| Formula | Space group | Method | Mean atoms-in-molecules (AIM) basin volume for C [Å^3] | Mean atoms-in-molecules (AIM) basin volume for H [Å^3] | Mean atoms-in-molecules (AIM) basin volume for N [Å^3] |
|---|---|---|---|---|---|
| C12H14N4 | P-1 | r²SCAN+rVV10 | 8.6 | 5.4 | 14.2 |